Computed values

- MoNi2Pt (I4/mmm): SevenNet-0 (machine-learned potential) (remark: doubtful: it relaxed to a cell whose proportions differ from the given one's by over 8%; without LO-TO splitting) highest-frequency Γ mode without LO–TO splitting 220 cm-1